Compound; Space group; Functional; Electronic density of states at the Fermi level N(EF) [per eV per atom]
Hf3Ni2PdAl3; P-62m; r2SCAN; 0.36